Computed values

Calculations on adsorbed Cl* on the (111) facet of Cu (Fm-3m) (Cl adsorbed in a threefold fcc hollow at the close-packed B step (triangular microfacet), coordinated to 2 edge and 1 terrace Cu, one adsorbate every 7.6 Å along the step, unreconstructed stepped (332) with 11.7 Å wide terraces) with r2SCAN+rVV10 on rescaled PBEsol geometries (remark: not checked against measurements) yield an energy relative to the most stable terrace site of -0.27 eV. Calculations on adsorbed F* on the (0001) facet of Ru (P63/mmc) ((01-19) vicinal, no reconstruction, step B (close-packed, triangular microfacet), alternating A/B steps, average terrace width 10.5 Å, F* in a mid-terrace hcp hollow, CN = 3 (terrace Ru), 1 F/8.1 Å of step) with r2SCAN+rVV10 on rescaled PBEsol geometries (remark: not checked against measurements) yield an energy relative to the most stable terrace site of 0.11 eV.